Task: estimate the AM05 result for a neutral Sn antisite on the Ti site in cubic Ba2SnTiO6 (space group Fm-3m) (40-atom cell, from the pure elements) (remark: doubtful: it includes the strain energy of another functional's geometry).
Answer: formation energy 4.76 eV

Q: What does PET-OMat-S (machine-learned potential) give for a neutral Ir vacancy in NaIrS2 (space group P-3m1) (36-atom cell, from the pure elements)?
A: The formation energy is 2.31 eV.